DFT results

According to r²SCAN, Sc3Ag2RhGe3 (Amm2) has an average distance from Ag to its 12 nearest neighbors of 2.948 Å.
According to HISS+SOC, Cd<sub>2</sub>MgS<sub>2</sub>Te (P3m1, #156) has a theoretical smallest direct gap of 0.986 eV and a hole effective mass (harmonic mean over directions) of 0.294 m0.
At the DFT-LDA level, a bismuth substitutional on tellurium in ordered GaTe<sub>0.5</sub>Se<sub>0.5</sub> (P6<sub>3</sub>mc, #186) (doped at 1 in 8, biaxially strained by +0.8% in the (0001) plane) (remark: doubtful: it includes the strain energy of another functional's geometry) shows a substitution energy E<sub>sub</sub> of 1.30 eV.
According to r²SCAN, NiPtSi<sub>4</sub> (P4/mmm, #123) has a theoretical band gap of 0.00 eV.
According to r²SCAN, AsBi<sub>2</sub>Ca<sub>4</sub>O<sub>12</sub>P (Cm, #8) has a Voigt–Reuss–Hill shear modulus of 32.94 GPa, an E<sub>Hill</sub> of 85.72 GPa, a ΔH<sub>mix</sub> relative to Ca<sub>2</sub>BiAsO<sub>6</sub> (Cmc21) and Ca<sub>2</sub>BiPO<sub>6</sub> (Cmc21) of 1.100 meV per atom, a Poisson's ratio (Hill) of 0.301, a longitudinal acoustic velocity (polycrystalline average) of 4.800 km s⁻¹ and a shear sound speed (polycrystalline) of 2.561 km s⁻¹.
According to r²SCAN, ordered Hf<sub>0.5</sub>Ti<sub>0.5</sub>PdCuAl (P-4m2, #115) has a V/N of 14.9 Å³ per atom.
According to HSE, As substituting for Cd in Cu2CdSnTe4 (I-42m) (1 in 4) has a substitution energy E<sub>sub</sub> of 2.60 eV.
At the GGA-PBEsol level, a neutral Te vacancy (site 2 of 5) in CdHgZn3Te5 (Cm) (30-atom cell, from the pure elements) (remark: doubtful: the cell, or its vacuum, may be too small for this result) shows an E<sub>form</sub> of 1.91 eV.
At the r²SCAN level, BaMnP2O7 (P-1) shows a maximum local spin moment of 4.566 μ_B.
At the B3LYP level, a neutral O vacancy (6-fold site) in Li2MgTiO4 (I-4m2) (40-atom cell) (remark: doubtful: the moment doesn't fit the electron count, so bands are partly filled on this k-mesh) shows a theoretical width of the largest electronic gap close to E<sub>F</sub> of 2.667 eV, a theoretical ε(lowest unoccupied) − ε(highest occupied) of 0.000 eV, a total magnetization of the cell of 1.5 μ_B and a maximum local spin moment of 0.190 μ_B.
According to GGA-PBEsol, a lead substitutional on silver (10-fold site) in Ag<sub>6</sub>CaGa<sub>4</sub> (P-6m2, #187) (1 in every 18 substituted) has an average DOS within approximately ±0.4 eV of the Fermi level of 0.332 states/eV per atom.
At the SevenNet-0+D3(BJ) (machine-learned potential) level, CaAgF4 (I41/a) shows a V/N of 14.2 Å³ per atom.
At the r²SCAN level, CFLaO<sub>3</sub> (P-62m, #189) shows an a of 7.245 Å, a lattice parameter c of 4.924 Å, a ρ of 4.851 g/cm^3, an average nearest-neighbor distance of 1.655 Å and an average distance from C to its 3 nearest neighbors of 1.289 Å.
At the mBEEF level, Fe substituting for V in VPd3 (Pm-3m) (1 in 8) (remark: doubtful) shows a total magnetization of the cell of 15.37 μ_B.
According to GGA-PBEsol, a neutral germanium-site vacancy (next to 2 Ge, 4 Sc and 3 Y) in Ge<sub>2</sub>ScY (Pmc2<sub>1</sub>, #26) (32 atoms per supercell) has an average DOS within approximately ±0.4 eV of the Fermi level of 0.579 states/eV per atom.
According to rev-vdW-DF2, ordered SiSe<sub>0.25</sub>S<sub>0.75</sub> (P1, #1) has a V/N of 22.7 Å³ per atom.
According to HSE, CoFeNi<sub>3</sub>Pt<sub>2</sub> (P2/m, #10) (remark: doubtful: it includes the strain energy of another functional's geometry) has an E<sub>f</sub> of -0.19 eV/atom.
According to r²SCAN, AsBa<sub>2</sub>Pt<sub>6</sub>Si (R-3m, #166) has a V/N of 21.3 Å³ per atom.
According to GGA-PBEsol, Y substituting for Sc in Ba3Sc2ZrO9 (P-3m1) (1 in 4) has a substitution energy E<sub>sub</sub> of 0.68 eV.
At the PET-MAD-S 1.6 (machine-learned potential) level, AuLaPt<sub>2</sub> (Cmcm, #63) shows a bulk modulus K of 117 GPa.
According to HSE, a neutral oxygen-site vacancy (next to 2 Ta) in Ba<sub>3</sub>FeO<sub>9</sub>Ta<sub>2</sub> (P-3m1, #164) (30 atoms per supercell) has an average DOS within approximately ±0.4 eV of the Fermi level of 0.035 states/eV per atom, a degree of spin polarisation around E<sub>F</sub> of -21.18 %, a total magnetization of the cell of 7.998 μ_B and a maximum local spin moment of 3.617 μ_B.
According to SOGGA, the (010) face of CHf<sub>4</sub>N<sub>5</sub>Zr<sub>2</sub> (C2/m, #12) (thickness t = 14.5 Å) (remark: doubtful: it includes the strain energy of another functional's geometry) has a surface energy per unit area of 3.16 J/m².
At the GGA-PBEsol level, Co<sub>2</sub>Ni<sub>5</sub>Pd<sub>2</sub> (C2/m, #12) shows a theoretical band gap of 0.00 eV.
According to r²SCAN, CN<sub>2</sub>Zr<sub>8</sub> (C2/m, #12) has an average DOS within approximately ±0.4 eV of the Fermi level of 0.601 states/eV per atom.